First-principles data

Calculations on bis(2,4-dimethylpentadienyl)ruthenium adsorbed on methylated amorphous SiO2 with 2.8 Si-CH3/nm² and 1.4 OH/nm² (model of SiOCH) (1.45 nm² supercell) with transition-state theory on HSE06-D3(BJ)//r2SCAN+rVV10 (remark: not checked against measurements; one patch of a glass that a learned potential made; the slab may have a lower form) yield an Arrhenius desorption activation energy of the intact molecule at 250 °C of 0.88 eV, a common logarithm of k_des in s⁻¹ for the molecularly adsorbed species leaving intact at 150 °C of 7.5, a common logarithm of k_des in s⁻¹ for the molecularly adsorbed species leaving intact at 250 °C of 9.6, a common logarithm of k_des in s⁻¹ for the molecularly adsorbed species leaving intact at 350 °C of 10.9 and a common logarithm of k_des in s⁻¹ for the molecularly adsorbed species leaving intact at 450 °C of 11.9.
Calculations on bis(ethylcyclopentadienyl)ruthenium adsorbed on a full inhibitor layer of hexafluoroacetylacetone (enol) (bound by Hhfac + NH2* → C5HO2F6* + NH3; 1.7 per nm²), less one molecule per cell, on non-crystalline Si3N4 with 4.3 surface NH2 and 4.3 surface NH per square nanometer (1.16 nm² supercell) with transition-state theory on HSE06-D3(BJ)//r2SCAN+rVV10 (remark: not checked against measurements; one patch of a glass that a learned potential made; the slab has a lower form; with estimated vibrations) yield an Arrhenius desorption activation energy of the intact molecule at 250 °C of 1.16 eV, a common logarithm of k_des in s⁻¹ for the molecularly adsorbed species leaving intact at 150 °C of 4.4, a common logarithm of k_des in s⁻¹ for the molecularly adsorbed species leaving intact at 250 °C of 7.1 and a common logarithm of k_des in s⁻¹ for the molecularly adsorbed species leaving intact at 350 °C of 8.9.